Simulation summary

1. orthorhombic Zr2Ru3NiSi2Ge (No. 38): PET-OMat-S (machine-learned potential) (remark: doubtful: the cell and its end members may not have kept one structure) mixing energy relative to Zr2Ru3NiSi3 and Zr2Ru3NiGe3 in the Amm2 structure 24.43 meV per atom